DFT results

Crystal & Space group & Theory & Result \\
\hline
SrLaTi2O6 & I-42m & r²SCAN+rVV10 & average volume per atom 11.9 Å^3/atom \\
Cd$_{2}$Zn$_{5}$STe$_{6}$ & R3m & PET-OMat-S (machine-learned potential) & E$_{f}$ -0.46 eV per atom \\